| Formula | Symmetry | System | Theory | Remark | Result | measured |
|---|---|---|---|---|---|---|
| Ba2GeO2S2 | P21/m | (010) surface, 12.2 Å film | HSE06 hybrid DFT | - | ionization potential (IP) 6.29 eV | - |
| intermetallic BaCa4Zn | P4/mmm, #123 | - | r2SCAN meta-GGA | - | cell parameter a 3.838 Å; lattice constant c 16.12 Å; density 2.539 g/cc; avg. NN distance r_NN 3.530 Å; shortest interatomic distance 3.223 Å | - |
| palladium bismuth arsenide (PdBiAs) | P2_13, #198 | (001) slab, d_slab = 9.5 Å | SCAN+rVV10 | - | WF 4.64 eV | - |
| calcium mercury oxide (CaHgO2) | P6_3/mmc, #194 | (11-20) slab, d_slab = 3.6 Å | HSE06 hybrid DFT | - | electron affinity 2.24 eV | - |
| barium strontium chloride (Ba2SrCl6) | P-62m, #189 | S substitutional on Cl (S(Cl)) (12-fold site), substitution level 1/36 | DD-RSH-CAM | doubtful: differences from other cells or methods may come from unequal k-meshes, smearings or other settings | largest single-site spin moment (m_max) 0.519 Bohr magnetons | - |
| ZnBi2O6 | P-31m | - | DFT-LDA | doubtful: it includes the strain energy of another functional's geometry | ΔH_f -0.89 eV atom⁻¹ | - |
| intermetallic Ti6Co7 | R-3m, #166 | - | r2SCAN meta-GGA | doubtful | net magnetization 0.46 μ_B/atom | - |
| As3Se4 | - | freestanding sheet | r2SCAN meta-GGA | - | WF 4.53 eV | - |
| intermetallic Ti2CrRh | P4/mmm, #123 | - | HSE06 hybrid DFT | - | computed band-gap energy 0.00 eV | - |
| chromium nickel germanide (CrNiGe) | Cmcm, #63 | neutral Ge-on-Cr antisite (Ge(Cr)), 24-atom cell, chemical potentials of the pure elements | DFT-LDA | doubtful: it includes the strain energy of another functional's geometry | formation energy E_f 1.07 eV | - |
| MnFe2Ni4Ga | Amm2 | - | r2SCAN meta-GGA | - | bulk elastic modulus 168 GPa | - |
| strontium niobium oxide (Sr3Nb2O7) | I4/mmm, #139 | Ta substitutional on Nb (Ta(Nb)), substitution level 1/4 | r2SCAN meta-GGA | - | DOS near E_F (about ±0.4 eV) 0.233 states/eV per atom | - |
| intermetallic Al9Ni4Pt2 | R3, #146 | - | MACE-MPA-0 (machine-learned potential) | - | bulk elastic modulus 146 GPa | - |
| InTeS2 | R-3m | (11-20) surface, 3.8 Å film | r2SCAN meta-GGA | - | computed band-gap energy 0.00 eV | - |
| hafnium sulfide (Hf2S) | P-3m1, #164 | - | r2SCAN meta-GGA | - | cell parameter a 3.428 Å; lattice constant c 5.689 Å; density 11.16 g/cc; avg. NN distance r_NN 2.591 Å; shortest interatomic distance 2.591 Å | Hf2S (P63/mmc): density 11 g/cm³ (x-ray) |
| Ru3Co2Ni | P3m1 | - | r2SCAN meta-GGA | - | net magnetization 0.73 μ_B/atom | - |
| ordered GeS0.5Se0.5 | P3m1, #156 | As substitutional on Se (As(Se)), substitution level 1/9 | r2SCAN+rVV10 | - | DOS near E_F (about ±0.4 eV) 0.082 states/eV per atom | - |
| intermetallic WPt12 | Im-3, #204 | neutral C interstitial (C(i)), supercell of 26 atoms, under tungsten-rich conditions | AM05 | doubtful: it includes the strain energy of another functional's geometry | formation energy E_f 1.51 eV | - |
| intermetallic PdGa5 | I4/mcm, #140 | neutral Ga-on-Pd antisite (Ga(Pd)), calculated in a cell of 24 atoms | DFT (PBEsol) | doubtful | DOS near E_F (about ±0.4 eV) 0.294 states/eV per atom | - |
| intermetallic Sc2AuAl3 (10-10) | P6_3/mmc, #194 | d_slab = 9.3 Å | BEEF-vdW | - | DOS near E_F (about ±0.2 eV) 0.917 states/eV per atom | - |
| HfZrSeSTe2 | C2/m, #12 | - | DFT-LDA | - | DOS near E_F (about ±0.4 eV) 0.289 states/eV per atom | - |
| hafnium arsenide (Hf2As) | P-62m, #189 | (10-10) slab, d_slab = 18.7 Å | HSE12 | - | DOS near E_F (about ±0.2 eV) 0.360 states/eV per atom | - |
| Sb3As5Se12 | Pm, #6 | - | HSE06+D3 | - | density 5.393 g/cc; avg. NN distance r_NN 2.481 Å; cell parameter a 11.33 Å; lattice constant b 3.790 Å; lattice constant c 12.10 Å; lattice angle β of the conventional cell 90.11 deg | - |
| YRu2GeSi (100) | I4mm, #107 | d_slab = 4.2 Å | optB88-vdW | doubtful: it includes the strain energy of another functional's geometry | E_surf 2.07 J m-2 | - |